DFT results

α-cristobalite SiO2(101) with 4.9 OCH3 per nm², Cl atom (in AlCl2; bonded to Al; one of 2 alike) of reacted AlCl3 (split into AlCl2 (on O) and CH3Cl (with CH3 from the slab, with no bond to the surface)), coverage 0.61 per nm² | PBEsol ΔSCF on r2SCAN+rVV10 geometries (remark: its lab check passed, but had no case like this; other products may be lower) | Cl 2p3/2 binding energy (referenced to the vacuum level of the adsorbate-free surface, calibrated to one measured line) 203.65 eV
bare monoclinic-phase HfO2 (-111) substrate, Cl atom (in Cl3Ti; bonded to Ti, and to Hf of the surface) of the adsorbed product of the step TiCl3* → TiCl2* + Cl* (earlier: TiCl4 dissociates at its bond to Cl), coverage 0.76 per nm² | PBEsol ΔSCF on r2SCAN+rVV10 geometries (remark: its lab check passed, but had no case like this; the product may have lower forms) | Cl 2p3/2 binding energy (referenced to the vacuum level of the adsorbate-free surface, calibrated to one measured line) 204.57 eV
Mo(110) with half a monolayer of O adsorbed at three-fold hollows in a (2×1) pattern, Cl atom (bonded to W; Cl-W 2.27 Å; one of 2 alike) of intact adsorbed WCl5, coverage 0.89 per nm² | PBEsol ΔSCF on r2SCAN+rVV10 geometries (remark: its lab check passed, but had no case like this; partly dissociated, with a bond stretched by over 18%; at best metastable, as a reacted form is lower; may include a change of magnetic state) | Cl 2p3/2 binding energy (referenced to the Fermi level, calibrated to one measured line) 198.20 eV
bare GaN(10-10), Cl atom (bonded to Si, and to Ga of the surface) of intact adsorbed SiMe3Cl, coverage 1.01 per nm² | HSE06 ΔSCF on r2SCAN+rVV10 geometries (remark: its lab check passed, but had no case like this; at best metastable, as a reacted form is lower) | Cl 2p3/2 binding energy (referenced to the vacuum level of the adsorbate-free surface, calibrated to one measured line) 205.39 eV
bare Ta(110) slab, Cl atom (in Cl3Ta; bonded to Ta, and to 3 Ta of the surface; one of 2 alike) of reacted TaCl5 (split into Cl3Ta (on Ta) and 2 × Cl (on Ta)), coverage 0.81 per nm² | RPBE ΔSCF on r2SCAN+rVV10 geometries (remark: its lab check passed, but had no case like this; other products may be lower) | Cl 2p3/2 binding energy (referenced to the Fermi level, calibrated to one measured line) 200.22 eV
wurtzite (B4) ZnO with a bare (10-10) surface, Cl atom (in Cl2Si; bonded to Si; one of 2 alike) of the adsorbed product of the step SiCl3* → SiCl2* + Cl* (earlier: Si2Cl6 dissociates at its bond to SiCl3; SiCl3 = trichlorosilyl), coverage 0.75 per nm² | r2SCAN ΔSCF on r2SCAN+rVV10 geometries (remark: its lab check passed, but had no case like this; the product may have lower forms) | Cl 2p3/2 binding energy (referenced to the vacuum level of the adsorbate-free surface, calibrated to one measured line) 205.55 eV
clean α-Al2O3(0001), Cl atom (in C2H6ClSi; bonded to Si) of reacted SiMe2Cl2 (split into C2H6ClSi (on O) and Cl (on Al)), coverage 0.73 per nm² | r2SCAN ΔSCF on r2SCAN+rVV10 geometries (remark: its lab check passed, but had no case like this; other products may be lower) | Cl 2p3/2 binding energy (referenced to the vacuum level of the adsorbate-free surface, calibrated to one measured line) 204.29 eV
adsorbate-free β-Si3N4(0001), Cl atom (bonded to Si of the surface; one of 2 alike) of reacted Si2Cl6 (split into Cl4Si2 (on N and Si) and 2 × Cl (on Si)), coverage 0.67 per nm² | PBEsol ΔSCF on r2SCAN+rVV10 geometries (remark: its lab check passed, but had no case like this; the surface is metastable, as it has a lower form; other products may be lower) | Cl 2p3/2 binding energy (referenced to the vacuum level of the adsorbate-free surface, calibrated to one measured line) 204.86 eV
adsorbate-free β-Ga2O3(010), Cl atom (bonded to Ga of the surface; accepting an H bond from O) of reacted HCl (split into Cl (on Ga) and H (on O)), coverage 0.73 per nm² | HSE06 ΔSCF on r2SCAN+rVV10 geometries (remark: its lab check passed, but had no case like this; the surface is metastable, as it has a lower form; other products may be lower) | Cl 2p3/2 binding energy (referenced to the vacuum level of the adsorbate-free surface, calibrated to one measured line) 204.58 eV
a-InGaZnO4 functionalized with OH at 6.9 groups/nm², Cl atom (in AlCl; bonded to Al; accepting an H bond from O) of the adsorbed product of the step O-H* + O-AlCl2* → (O)2AlCl* + HCl (earlier: AlCl3 monomer binds at O-H and loses Cl as HCl), coverage 0.86 per nm² | PBEsol ΔSCF on r2SCAN+rVV10 geometries (remark: its lab check passed, but had no case like this; one small patch, and a learned potential made the glass; the surface is metastable, as it has a lower form; the product may have lower forms) | Cl 2p3/2 binding energy (referenced to the vacuum level of the adsorbate-free surface, calibrated to one measured line) 203.44 eV
bare diamond(100), with symmetric dimers (2×1), Cl atom (in C2H6ClSi; bonded to Si) of reacted SiMe3Cl (split into C2H6ClSi (on C) and CH3 (on C)), coverage 0.99 per nm² | PBEsol ΔSCF on r2SCAN+rVV10 geometries (remark: its lab check passed, but had no case like this; other products may be lower) | Cl 2p3/2 binding energy (referenced to the vacuum level of the adsorbate-free surface, calibrated to one measured line) 204.79 eV
bare cubic TaN(100), distorted, Cl atom (bonded to Ti, and to Ta of the surface; one of 4 alike) of intact adsorbed TiCl4, coverage 0.65 per nm² | RPBE ΔSCF on r2SCAN+rVV10 geometries (remark: its lab check passed, but had no case like this; the thin slab distorts; the surface is metastable, as it has a lower form; the slab is probably too thin, so it may be 0.4 eV off) | Cl 2p3/2 binding energy (referenced to the Fermi level, calibrated to one measured line) 199.42 eV
bare Cu(100), Cl atom (bonded to 4 Cu of the surface) of reacted Si2Cl6 (split into Cl5Si2 (on Cu) and Cl (on Cu)), coverage 0.99 per nm² | PBEsol ΔSCF on r2SCAN+rVV10 geometries (remark: its lab check passed, but had no case like this; other products may be lower) | Cl 2p3/2 binding energy (referenced to the Fermi level, calibrated to one measured line) 198.73 eV
clean GaAs(110), Cl atom (bonded to Ga of the surface) of reacted SiHCl3 (split into Cl2HSi (on As) and Cl (on Ga)), coverage 0.74 per nm² | HSE06 ΔSCF on r2SCAN+rVV10 geometries (remark: its lab check passed, but had no case like this; other products may be lower) | Cl 2p3/2 binding energy (referenced to the vacuum level of the adsorbate-free surface, calibrated to one measured line) 202.81 eV
bare Al(111) slab, Cl atom (bonded to Al of the surface; one of 2 alike) of the adsorbed product of the step SiH2Cl* → SiH2* + Cl* (earlier: SiH2Cl2 dissociates at its bond to Cl), coverage 0.91 per nm² | RPBE ΔSCF on r2SCAN+rVV10 geometries (remark: its lab check passed, but had no case like this; the product may have lower forms) | Cl 2p3/2 binding energy (referenced to the Fermi level, calibrated to one measured line) 198.11 eV
hydroxylated monoclinic ZrO2(001), with 7.5 bridging OH per nm², Cl atom (in AlCl2; bonded to Al, and to Zr of the surface; accepting an H bond from O) of the adsorbed product of the step O-H* + AlCl3 → O-AlCl2* + HCl, coverage 0.93 per nm² | r2SCAN ΔSCF on r2SCAN+rVV10 geometries (remark: its lab check passed, but had no case like this; the product may have lower forms) | Cl 2p3/2 binding energy (referenced to the vacuum level of the adsorbate-free surface, calibrated to one measured line) 203.57 eV
TiO2(001) (anatase, hydroxylated, terminal OH at 4.7 nm⁻²), Cl atom (in Cl3Si; bonded to Si; one of 3 alike) of the adsorbed product of the step O-H* + SiCl4 → O-SiCl3* + HCl, coverage 0.78 per nm² | r2SCAN ΔSCF on r2SCAN+rVV10 geometries (remark: its lab check passed, but had no case like this; the real surface's full reconstruction is left out; the product may have lower forms) | Cl 2p3/2 binding energy (referenced to the vacuum level of the adsorbate-free surface, calibrated to one measured line) 205.58 eV
bare Rh(111) slab, Cl atom (bonded to 3 Rh of the surface; one of 2 alike) of reacted WOCl4 (split into Cl2OW (on Rh) and 2 × Cl (on Rh)), coverage 1.01 per nm² | RPBE ΔSCF on r2SCAN+rVV10 geometries (remark: its lab check passed, but had no case like this; other products may be lower) | Cl 2p3/2 binding energy (referenced to the Fermi level, calibrated to one measured line) 198.65 eV
CoSi2(111) (bare, Si-Co-Si termination), Cl atom (bonded to W, and to Si of the surface; one of 2 alike) of intact adsorbed WOCl4, coverage 0.91 per nm² | RPBE ΔSCF on r2SCAN+rVV10 geometries (remark: its lab check passed, but had no case like this; partly dissociated, with a bond stretched by over 18%; at best metastable, as a reacted form is lower) | Cl 2p3/2 binding energy (referenced to the Fermi level, calibrated to one measured line) 198.74 eV